Computed values

Formula	Space group	System	Theory	Result
monoclinic PdSiS2Te	C2/m, No. 12	-	r2SCAN+rVV10	theoretical smallest direct gap 1.368 eV
orthorhombic Ga2STe2	Imm2, No. 44	-0.75% biaxial strain parallel to (100)	HSE06 hybrid DFT	theoretical smallest direct gap 2.365 eV; E(ε) − E(0) 0.933 meV per atom; mean in-plane normal stress in the tension-positive convention -0.543 GPa
Cd7STe6	I-4m2	on the lattice of Hg7STe6	HSE06 hybrid DFT	theoretical smallest direct gap 1.427 eV
rhombohedral Rh4Sb4SeS3	R3, No. 146	+1.5% biaxial strain parallel to (0001)	HSE06 hybrid DFT	theoretical smallest direct gap 1.756 eV; orientationally averaged effective hole mass (harmonic average) 0.344 mₑ; E(ε) − E(0) 6.226 meV per atom; mean in-plane normal stress in the tension-positive convention 3.677 GPa